DFT results

α-cristobalite SiO2(101) surface with 2.4 OSi(CH3)3 and 2.4 OH groups per nm², O atom (in a molecule with no bond to the surface; bonded to C; accepting an H bond from O) of intact adsorbed CF3COOH, adsorbed at an areal density of 0.61/nm² by HSE06 ΔSCF on r2SCAN+rVV10 geometries (remark: not checked against measurements; one of several forms of this termination; at best metastable, as a reacted form is lower) -> O 1s binding energy shift relative to O bonded to C in gas-phase CF3COOH -1.53 eV
NbN (Fm-3m), in compression along [111], other stresses relaxed by RPBE (remark: in r2SCAN the structure is unstable, or nearly so, even before it's strained) -> compressive Cauchy stress at a compressive strain of 12% 30.5 GPa, compressive Cauchy stress at a compressive strain of 14% 33.2 GPa, compressive Cauchy stress at a compressive strain of 16% 35.0 GPa, compressive Cauchy stress at a compressive strain of 18% 35.7 GPa, compressive Cauchy stress at a compressive strain of 19% 35.3 GPa, compressive Cauchy stress at a compressive strain of 20% 34.3 GPa